hybrid DFT (HSE06) run on diamond-cubic Ge (Fd-3m), In on Ge's site next to interstitial F, at the measured lattice, charge 0, C1 but nearly Cs symmetry (remark: the cell may be too small) finished: F–Ge bond length at the defect (64-site supercell, single k-point) = 1.839 Å